Computed values

| Compound | Symmetry | System | Theory | Result |
|---|---|---|---|---|
| TaMo3Ir8Co4 | Cm | - | DFT-r2SCAN | density of states within about 0.4 eV of the Fermi energy 0.706 states/eV per atom; ΔH_mix relative to TaIr2Co (Ama2) and MoIr2Co (Ama2) -3.457 meV per atom |
| CaMnRuSi2 | I-4m2 | - | DFT-r2SCAN | density of states within about 0.4 eV of the Fermi energy 0.452 states/eV per atom; near-E_F spin polarization -13.19 %; maximum spin magnetic moment on a single atom 3.154 μ_B |
| Sc3HfC2S2 | P3m1 | Te substituting for S (next to 3 Hf and 3 Sc), 1 in 8 | DFT-HSE06 | density of states within about 0.4 eV of the Fermi energy 0.227 states/eV per atom |
| Rh2CoAl4 | P4/mmm | Ag_Rh (site 1 of 2), site fraction 1/8 | DFT-HSE06 | density of states within about 0.4 eV of the Fermi energy 0.321 states/eV per atom |
| Pd5Al6 | C2/m | Si_Al (12-fold site), site fraction 1/30 | HISS | density of states within about 0.4 eV of the Fermi energy 0.239 states/eV per atom |
| A15 V3Pd | - | Zn_V, dopant: Zn, 16.7% | MVS | density of states within about 0.4 eV of the Fermi energy 1.004 states/eV per atom |
| B1 indium phosphide | - | - | DFT-PBEsol | density of states within about 0.4 eV of the Fermi energy 0.512 states/eV per atom |
| FeCo5Ga2 | I4/mmm | Ge substituting for Ga, 1 in 8 | r2SCAN+rVV10 | density of states within about 0.4 eV of the Fermi energy 0.565 states/eV per atom; near-E_F spin polarization -42.60 %; total spin moment per cell 43.24 μ_B; maximum spin magnetic moment on a single atom 3.083 μ_B |